DFT results

At the DFT-HSE06 level, the (100) surface of Ir5Pt in Cmmm (5.8 Å film) (remark: doubtful: it includes the strain energy of another functional's geometry) shows a surface energy of 3.12 J/m^2.

At the DFT-HSE06 level, the (11-20) surface of NaN3 in R-3m (10.9 Å film) shows a calculated bandgap of 5.19 eV.

According to DFT-HSE06, a $\mathrm{Sb_{Ca}}$ center in cubic MnCaF$_6$ in Fm$\bar{3}$m, no. 225 (1 in 4) has a calculated largest gap near E$_F$ of 4.481 eV, a calculated electronic gap between occupied and empty levels of 4.481 eV, a total spin magnetic moment of the cell of 15 μB and a highest spin moment of any atom of 3.764 μB.

At the r2SCAN+D4 level, a neutral $\mathrm{Va_{Te}}$ center (site 4 of 4) in monoclinic In$_5$ZnTe$_8$ in C2, no. 5 (28-atom cell, from the pure elements) shows an E$_f$ of 0.45 eV.

According to PET-OMat-S (machine-learned potential), monoclinic Ag$_3$Br$_5$ in C2/m, no. 12 has a bulk modulus B of 11 GPa.

According to DFT-PBEsol, monoclinic Sn$_3$MoVTe$_{10}$ in Cm, no. 8 has a net magnetization of 0.06 μB/atom.

According to DFT-HSE06, orthorhombic Ga$_2$InSb$_3$ in C222$_1$, no. 20 has a calculated bandgap of 0.00 eV.

According to AM05, B-Nb2O5 in C2/c (remark: doubtful: it includes the strain energy of another functional's geometry) has a formation energy of -2.80 eV atom⁻¹. Experimentally, Nb2O5 (Ta2O5 type) has a formation enthalpy of -1904 kJ/mol (298 K).